La₄Zr₃O₁₂ (space group P1, #1) by r2SCAN (remark: signs depend on the cell's orientation) => Pockels coefficient (r22) 1.73 pm/V, Pockels coefficient (r61) 1.42 pm/V, Pockels coefficient (r51) -1.27 pm/V, Pockels coefficient (r63) -1.15 pm/V, Pockels coefficient (r53) 1.03 pm/V, Pockels coefficient (r52) -0.78 pm/V
ZnGaAlS₄ (space group I-4, #82) by r2SCAN (remark: signs depend on the cell's orientation) => Pockels coefficient (r63) -2.07 pm/V, Pockels coefficient (r41) -1.98 pm/V, Pockels coefficient (r51) 0.27 pm/V, Pockels coefficient (r13) 0.20 pm/V
HgZn3Te4 (space group Pmn21) by r²SCAN and r²SCAN+rVV10 (remark: signs depend on the cell's orientation) => Pockels coefficient (r33) -6.76 pm/V, Pockels coefficient (r13) 3.36 pm/V, Pockels coefficient (r23) 3.05 pm/V, Pockels coefficient (r51) 3.00 pm/V, Pockels coefficient (r42) 2.81 pm/V
MgZnS₂ (space group Cm, #8) by r2SCAN (remark: signs depend on the cell's orientation) => Pockels coefficient (r21) -0.48 pm/V, Pockels coefficient (r13) 0.48 pm/V, Pockels coefficient (r62) -0.46 pm/V, Pockels coefficient (r51) 0.29 pm/V, Pockels coefficient (r11) 0.29 pm/V, Pockels coefficient (r33) -0.18 pm/V
Ag₂Al₂TeSe₃ (space group C2, #5) by r²SCAN and r²SCAN+rVV10 (remark: signs depend on the cell's orientation) => Pockels coefficient (r61) -1.05 pm/V, Pockels coefficient (r22) 0.75 pm/V
AuSiP (space group R3m, #160) by r2SCAN (remark: signs depend on the cell's orientation) => Pockels coefficient (r33) 1.04 pm/V, Pockels coefficient (r22) -0.17 pm/V, Pockels coefficient (r13) 0.16 pm/V, Pockels coefficient (r51) 0.12 pm/V
Ca₃Ga₄O₉ (space group Cmm2, #35) by r2SCAN (remark: signs depend on the cell's orientation) => Pockels coefficient (r33) -1.00 pm/V, Pockels coefficient (r51) 0.60 pm/V, Pockels coefficient (r13) -0.41 pm/V, Pockels coefficient (r23) -0.05 pm/V, Pockels coefficient (r42) -0.02 pm/V
Ag2CdSiTeSe3 (space group Cm) by r²SCAN and r²SCAN+rVV10 (remark: signs depend on the cell's orientation) => Pockels coefficient (r31) -1.35 pm/V, Pockels coefficient (r33) -0.74 pm/V, Pockels coefficient (r62) -0.63 pm/V, Pockels coefficient (r21) -0.21 pm/V
Ti₃O₃N₂ (space group Cm, #8) by r2SCAN (remark: signs depend on the cell's orientation) => Pockels coefficient (r23) 6.47 pm/V, Pockels coefficient (r53) -4.10 pm/V, Pockels coefficient (r33) 3.18 pm/V, Pockels coefficient (r42) 2.66 pm/V, Pockels coefficient (r31) -2.35 pm/V, Pockels coefficient (r62) 2.23 pm/V
Ca5TiN4F2 (space group Amm2) by r2SCAN (remark: signs depend on the cell's orientation) => Pockels coefficient (r23) 4.70 pm/V, Pockels coefficient (r42) 4.26 pm/V, Pockels coefficient (r33) -2.71 pm/V, Pockels coefficient (r51) -2.53 pm/V, Pockels coefficient (r13) -1.67 pm/V
γ-Hf(H₂PO₄)(PO₄)·2H₂O by r²SCAN and r²SCAN+rVV10 (remark: signs depend on the cell's orientation) => Pockels coefficient (r43) -0.73 pm/V, Pockels coefficient (r22) 0.69 pm/V, Pockels coefficient (r52) 0.47 pm/V, Pockels coefficient (r12) -0.41 pm/V, Pockels coefficient (r32) -0.24 pm/V, Pockels coefficient (r61) -0.24 pm/V
Rb₂LiPO₄ (space group Cmc2₁, #36) by r2SCAN (remark: signs depend on the cell's orientation) => Pockels coefficient (r33) 1.45 pm/V, Pockels coefficient (r51) -1.44 pm/V, Pockels coefficient (r13) -1.42 pm/V, Pockels coefficient (r42) 0.38 pm/V, Pockels coefficient (r23) 0.19 pm/V
AgIn₃Se₅ (space group P1, #1) by r²SCAN and r²SCAN+rVV10 (remark: signs depend on the cell's orientation) => Pockels coefficient (r52) 3.27 pm/V, Pockels coefficient (r42) 1.21 pm/V, Pockels coefficient (r51) 1.13 pm/V, Pockels coefficient (r23) 0.95 pm/V, Pockels coefficient (r13) 0.90 pm/V, Pockels coefficient (r61) 0.83 pm/V
soluble anhydrite (CaSO₄) (space group P6₂22, #180) by r2SCAN (remark: signs depend on the cell's orientation) => Pockels coefficient (r41) 0.14 pm/V
BaSrSi₄O₄N₄ (space group P1, #1) by r2SCAN (remark: signs depend on the cell's orientation) => Pockels coefficient (r53) -0.68 pm/V, Pockels coefficient (r62) 0.65 pm/V, Pockels coefficient (r21) 0.42 pm/V, Pockels coefficient (r31) -0.39 pm/V, Pockels coefficient (r51) 0.38 pm/V, Pockels coefficient (r13) 0.37 pm/V
Cd2ZnSe2S (space group Cmc21) by r²SCAN and r²SCAN+rVV10 (remark: signs depend on the cell's orientation) => Pockels coefficient (r33) 2.83 pm/V, Pockels coefficient (r23) -1.61 pm/V, Pockels coefficient (r13) -1.52 pm/V, Pockels coefficient (r42) -1.47 pm/V, Pockels coefficient (r51) -1.34 pm/V
KLaP₄O₁₂ (space group P2₁, #4) by r2SCAN (remark: signs depend on the cell's orientation) => Pockels coefficient (r61) 0.02 pm/V, Pockels coefficient (r52) -0.01 pm/V
tetragonal Y₂Ge₂O₇ by r2SCAN (remark: signs depend on the cell's orientation) => Pockels coefficient (r41) -0.03 pm/V
Sr₂InGaO₅ (space group Cmc2₁, #36) by r2SCAN (remark: signs depend on the cell's orientation) => Pockels coefficient (r23) 1.14 pm/V, Pockels coefficient (r33) -1.00 pm/V, Pockels coefficient (r42) 0.53 pm/V, Pockels coefficient (r51) -0.29 pm/V, Pockels coefficient (r13) -0.12 pm/V
Ba₂Cu₂SeSF₂ (space group P4mm, #99) by r2SCAN (remark: signs depend on the cell's orientation) => Pockels coefficient (r51) 0.90 pm/V, Pockels coefficient (r13) -0.46 pm/V, Pockels coefficient (r33) 0.21 pm/V
Mg₂Cd₂TeSe₃ (space group C2, #5) by r²SCAN and r²SCAN+rVV10 (remark: signs depend on the cell's orientation) => Pockels coefficient (r61) -2.24 pm/V, Pockels coefficient (r43) 2.11 pm/V, Pockels coefficient (r32) 2.09 pm/V, Pockels coefficient (r12) -2.09 pm/V, Pockels coefficient (r41) 1.63 pm/V, Pockels coefficient (r52) 1.37 pm/V
Zn2SiSe4 (space group I-42m) by r2SCAN (remark: signs depend on the cell's orientation) => Pockels coefficient (r41) -3.32 pm/V, Pockels coefficient (r63) -2.84 pm/V
SrCu2SiS4 (space group I-42m) by r2SCAN (remark: signs depend on the cell's orientation) => Pockels coefficient (r41) 1.69 pm/V, Pockels coefficient (r63) 0.71 pm/V
PtF4 (space group Fdd2) by r2SCAN (remark: signs depend on the cell's orientation) => Pockels coefficient (r51) 3.96 pm/V, Pockels coefficient (r13) 3.58 pm/V, Pockels coefficient (r42) 3.04 pm/V, Pockels coefficient (r23) 2.95 pm/V, Pockels coefficient (r33) -1.39 pm/V